{"formula": "SeTi7", "sg": "Fm-3m, #225", "xc": "DFT (r2SCAN)", "elongation of the Wulff shape": 1, "ECS flatness": 1, "area fraction of the dominant facet family in the Wulff shape [%]": 32, "weighted surface energy γ̄ (Wulff shape) [J/m2]": 1.66, "ΔEf (5 nm particle) [eV/atom]": 0.076, "equilibrium crystal shape (ECS) sphericity Ψ": 0.97}
{"formula": "S2Sc4Si", "sg": "Cmcm, #63", "xc": "r2SCAN+rVV10", "elongation of the Wulff shape": 1.05, "ECS flatness": 1.059, "area fraction of the dominant facet family in the Wulff shape [%]": 46, "weighted surface energy γ̄ (Wulff shape) [J/m2]": 1.23, "ΔEf (5 nm particle) [eV/atom]": -1.322, "equilibrium crystal shape (ECS) sphericity Ψ": 0.91}
{"formula": "Fe5Ge", "sg": "P-3m1", "xc": "DFT (r2SCAN)", "elongation of the Wulff shape": 1, "ECS flatness": 1.04, "weighted surface energy γ̄ (Wulff shape) [J/m2]": 2.104, "ΔEf (5 nm particle) [eV/atom]": 0.140, "equilibrium crystal shape (ECS) sphericity Ψ": 0.97}
{"formula": "NiSi", "sg": "Pmmn", "xc": "DFT (r2SCAN)", "elongation of the Wulff shape": 1.63, "ECS flatness": 1.102, "area fraction of the dominant facet family in the Wulff shape [%]": 75, "weighted surface energy γ̄ (Wulff shape) [J/m2]": 1.16, "ΔEf (5 nm particle) [eV/atom]": -0.293, "equilibrium crystal shape (ECS) sphericity Ψ": 0.81}
{"formula": "ordered ScTe0.5S0.5", "sg": "R3m, #160", "xc": "DFT (r2SCAN)", "elongation of the Wulff shape": 1, "ECS flatness": 1.04, "weighted surface energy γ̄ (Wulff shape) [J/m2]": 0.753, "ΔEf (5 nm particle) [eV/atom]": -1.585, "equilibrium crystal shape (ECS) sphericity Ψ": 0.90}
{"formula": "CrRh7", "sg": "Fm-3m, #225", "xc": "DFT (r2SCAN)", "elongation of the Wulff shape": 1, "ECS flatness": 1, "area fraction of the dominant facet family in the Wulff shape [%]": 59, "weighted surface energy γ̄ (Wulff shape) [J/m2]": 2.362, "ΔEf (5 nm particle) [eV/atom]": 0.167, "equilibrium crystal shape (ECS) sphericity Ψ": 0.94}
{"formula": "SeSn3Te2", "sg": "P-3m1, #164", "xc": "r2SCAN+rVV10", "elongation of the Wulff shape": 1.04, "ECS flatness": 1, "area fraction of the dominant facet family in the Wulff shape [%]": 34, "weighted surface energy γ̄ (Wulff shape) [J/m2]": 0.355, "ΔEf (5 nm particle) [eV/atom]": -0.246, "equilibrium crystal shape (ECS) sphericity Ψ": 0.96}
{"formula": "Ge6Mn6Zr", "sg": "P6/mmm, #191", "xc": "DFT (r2SCAN)", "elongation of the Wulff shape": 1.09, "ECS flatness": 1, "weighted surface energy γ̄ (Wulff shape) [J/m2]": 1.494, "ΔEf (5 nm particle) [eV/atom]": -0.118, "equilibrium crystal shape (ECS) sphericity Ψ": 0.96}
{"formula": "AlMo4Se8", "sg": "F-43m, #216", "xc": "DFT (r2SCAN)", "elongation of the Wulff shape": 1, "ECS flatness": 1, "area fraction of the dominant facet family in the Wulff shape [%]": 100, "weighted surface energy γ̄ (Wulff shape) [J/m2]": 0.37, "ΔEf (5 nm particle) [eV/atom]": -0.678, "equilibrium crystal shape (ECS) sphericity Ψ": 0.806}
{"formula": "BaGaN", "sg": "C2/m, #12", "xc": "r2SCAN+rVV10", "elongation of the Wulff shape": 1.15, "ECS flatness": 1.01, "area fraction of the dominant facet family in the Wulff shape [%]": 49, "weighted surface energy γ̄ (Wulff shape) [J/m2]": 0.76, "ΔEf (5 nm particle) [eV/atom]": -0.523, "equilibrium crystal shape (ECS) sphericity Ψ": 0.89}
{"formula": "CGa2NV4", "sg": "P-3m1, #164", "xc": "DFT (r2SCAN)", "elongation of the Wulff shape": 1.39, "ECS flatness": 1, "area fraction of the dominant facet family in the Wulff shape [%]": 52, "weighted surface energy γ̄ (Wulff shape) [J/m2]": 2.11, "ΔEf (5 nm particle) [eV/atom]": -0.524, "equilibrium crystal shape (ECS) sphericity Ψ": 0.92}
{"formula": "RhScZn", "sg": "Cmcm, #63", "xc": "DFT (r2SCAN)", "elongation of the Wulff shape": 1.05, "ECS flatness": 1.112, "area fraction of the dominant facet family in the Wulff shape [%]": 30, "weighted surface energy γ̄ (Wulff shape) [J/m2]": 1.48, "ΔEf (5 nm particle) [eV/atom]": -0.560, "equilibrium crystal shape (ECS) sphericity Ψ": 0.95}
{"formula": "CCa3Te", "sg": "Pm-3m, #221", "xc": "DFT (r2SCAN)", "elongation of the Wulff shape": 1, "ECS flatness": 1, "area fraction of the dominant facet family in the Wulff shape [%]": 62, "weighted surface energy γ̄ (Wulff shape) [J/m2]": 0.68, "ΔEf (5 nm particle) [eV/atom]": -0.560, "equilibrium crystal shape (ECS) sphericity Ψ": 0.91}
{"formula": "Ag8Au3", "sg": "C2/m", "xc": "r2SCAN+rVV10", "elongation of the Wulff shape": 1, "ECS flatness": 1, "weighted surface energy γ̄ (Wulff shape) [J/m2]": 1.258, "ΔEf (5 nm particle) [eV/atom]": 0.113, "equilibrium crystal shape (ECS) sphericity Ψ": 0.93}
{"formula": "K2NiF4-type Ba2O4Zr", "xc": "DFT (r2SCAN)", "elongation of the Wulff shape": 1, "ECS flatness": 1.44, "area fraction of the dominant facet family in the Wulff shape [%]": 40, "weighted surface energy γ̄ (Wulff shape) [J/m2]": 0.83, "ΔEf (5 nm particle) [eV/atom]": -3.259, "equilibrium crystal shape (ECS) sphericity Ψ": 0.873}
{"formula": "RuSn2Tm", "sg": "Cmcm, #63", "xc": "DFT (r2SCAN)", "elongation of the Wulff shape": 1.04, "ECS flatness": 1.1, "area fraction of the dominant facet family in the Wulff shape [%]": 28.8, "weighted surface energy γ̄ (Wulff shape) [J/m2]": 1.13, "ΔEf (5 nm particle) [eV/atom]": -0.352, "equilibrium crystal shape (ECS) sphericity Ψ": 0.96}